Simulation summary

MgBeTe2 [Pmc21] | r²SCAN+rVV10 | density: 4.34 g/cm³ | energy above competing phases: 55 meV/atom | cohesive energy: 3.37 eV/atom
BiAsS3 [P212121] | r²SCAN+rVV10 | density: 5.19 g/cm³ | energy above competing phases: 38 meV/atom | cohesive energy: 3.24 eV/atom
Co3Sn3As4 [P21/c] | r²SCAN+rVV10 | density: 7.65 g/cm³ | energy above competing phases: 99 meV/atom | cohesive energy: 3.85 eV/atom | states at Fermi level: 0.27 per eV per atom
Cu3Ru4O12 [Im-3] | r²SCAN+U | density: 6.56 g/cm³ | energy above competing phases: 2 meV/atom | states at Fermi level: 0.25 per eV per atom
Fe2SeS2 [P1] | r²SCAN+rVV10 | density: 5.44 g/cm³ | energy above competing phases: 187 meV/atom | cohesive energy: 4.06 eV/atom
MnAlBO5 [P-1] | r²SCAN+U | density: 4.27 g/cm³ | energy above competing phases: 78 meV/atom
Lu2ScCr6N9 [R-3] | HSE06 | density: 7.66 g/cm³ | energy above competing phases: 65 meV/atom
Na2AgCr2O8 [C2/m] | r²SCAN+U | density: 3.76 g/cm³ | energy above competing phases: 12 meV/atom
RuSi2O7 [P-1] | r²SCAN+rVV10 | density: 3.45 g/cm³ | energy above competing phases: 57 meV/atom | cohesive energy: 5.78 eV/atom
Li2HfTeO6 [R3] | r²SCAN+rVV10 | density: 6.17 g/cm³ | energy above competing phases: 79 meV/atom | cohesive energy: 5.25 eV/atom
Sr3SnOSe4 [Pnma] | r2SCAN | density: 4.75 g/cm³ | energy above competing phases: 148 meV/atom | cohesive energy: 4.22 eV/atom
U2IrZn3 [Cmcm] | r2SCAN | density: 12.40 g/cm³ | energy above competing phases: 117 meV/atom | cohesive energy: 3.99 eV/atom | states at Fermi level: 0.86 per eV per atom